Calculated properties

Bi2Sn2Au3 [#12], (110) surface plane, 12.1 Å film | HISS | calculated band gap: 0.00 eV
NbLi2F6 [#162] | PBEsol | calculated band gap: 0.00 eV
Pb3STe2 [C2/m] | HSE06 | calculated band gap: 0.95 eV
Zn2HgMgTe4 [#82] | WC | calculated band gap: 0.76 eV
Ta2Se3 [P21/m] | HSE12 | calculated band gap: 0.00 eV
PbTe2 [#205], (001) surface plane, 7.6 Å film | r²SCAN | calculated band gap: 1.12 eV
AuSrSbTe3 [#11], (010) surface plane, 11.0 Å film | HSE06 | calculated band gap: 1.25 eV
AgZr2Hf, (110)-cut slab, about 9 Å thick, with Sc for the outermost Zr | HISS | calculated band gap: 0.00 eV